DFT results

formula	space group	method	valence-band separation E$_{v1}$ − E$_{v2}$ [eV]
C$_{15}$H$_{14}$N$_2$O$_2$	P-1, no. 2	r2SCAN+rVV10	0.00
RuSi$_2$	Cmce, no. 64	r2SCAN meta-GGA	0.33
Li$_3$In(AsO$_4$)$_2$	C2/m, no. 12	r2SCAN meta-GGA	0.42
Ca$_5$SnTe$_6$	C2/m, no. 12	r2SCAN+rVV10	0.32
Ba3CrO6	Cmc21	r2SCAN meta-GGA	0.21
KIBrF	R3m, no. 160	r2SCAN+rVV10	0.00
TlSrSbI6	P312	r2SCAN+rVV10	0.62
C$_{16}$H$_{16}$HgN$_2$O$_8$S$_2$	P-1, no. 2	r2SCAN+rVV10	0.10
Cs$_6$H$_4$S	Cmcm, no. 63	r2SCAN+rVV10	0.00
BaMg$_3$(P$_2$O$_7$)$_2$	P2$_1$/c, no. 14	r2SCAN meta-GGA	0.00
Rb$_2$VSe$_2$S	C2/m, no. 12	r2SCAN+rVV10	0.94
Ag$_4$SiSe$_4$	Cm, no. 8	r2SCAN meta-GGA	0.26
C$_7$H$_6$CuIN$_4$	P-1, no. 2	r2SCAN+rVV10	0.04
Bi$_4$NbO$_8$Br	Pbcn, no. 60	r2SCAN meta-GGA	0.00
K$_2$Sr$_3$I$_8$	C2/m, no. 12	r2SCAN+rVV10	0.00
CdInGaTe$_2$Se$_2$	C2, no. 5	r2SCAN+rVV10	0.08